First-principles data

| crystal | symmetry | method | result | experimental value |
|---|---|---|---|---|
| Rb2HgF2 | P4/nmm | DFT-r2SCAN | theoretical density 5.46 g/cm^3; E$_{compound}$ − E$_{competing}$ phases 49 meV per atom; atomisation energy per atom 2.99 eV atom⁻¹ | - |
| NaZnP | P63/mmc | DFT-HSE06 | calculated smallest direct gap 2.03 eV | - |
| ScNaTe$_{2}$ | R$\bar{3}$m, No. 166 | DFT-PBE | calculated smallest direct gap 1.23 eV | - |
| 1T-ZrS2 | P-3m1 | optB86b-vdW | heat of formation -1.6 eV atom⁻¹ | formation enthalpy -577.4 kJ/mol (hexagonal, 298 K) |